Computed values

Calculations on the reaction FC6H4NH2 → C6H5FN* + H* (by N-H scission) on amorphous Al2O3 with 7.2 OH per nm² (1.11 nm² cell) with HSE06-D3(BJ)//r²SCAN+rVV10 (remark: r2SCAN+rVV10 missed its lab check on barriers; one patch of a glass that a learned potential made; the slab has a lower form) yield an Ea from the adsorbed state of 1.28 eV and a transition-state energy relative to the separated reactants of -0.21 eV.